Calculated properties

We ran GFN1-xTB (tight binding) on AlGaIn3P5 [R3m] and found that its volume is 24.4 Å³/atom.